Computed values

Calculations on silver indium neptunium sulfide (AgInNpS4) (Imma) with DFT (r2SCAN) yield a CBM effective mass of 13.00 m₀.